Compound; Space group; Theory; Predicted position of the Eu(II) 5d state below the host CB edge [eV]
Sr3SbBO3; P63/mmc; r²SCAN+U, at the ground state's structure; 0.55